First-principles data

formula; system; method; remark; core-level Mo 3d5/2 binding energy (from the Fermi level, calibrated to one measured line) [eV]; core-level Mo 3d5/2 binding-energy shift (relative to the substrate's own line) [eV]; initial-state part of the Mo 3d5/2 shift (relative to the substrate's own line) [eV]; final-state (screening) part of the Mo 3d5/2 shift (relative to the substrate's own line) [eV]
p(2×1)-O/Mo(110) (0.5 ML, threefold hollow); "surface Mo atom (bonded to 2 O and 10 Mo, and to S of the adsorbate; 1.1 Å below the adsorbate-free surface's top heavy atom) beside reacted EtSH (split into C2H5S (on Mo) and H (on Mo)), coverage 0.89 × 10¹⁴ cm⁻²"; r2SCAN ΔSCF on r2SCAN+rVV10 geometries; "its lab check passed, but had no case like this; other products may be lower"; 228.33; 0.44; 0.54; -0.10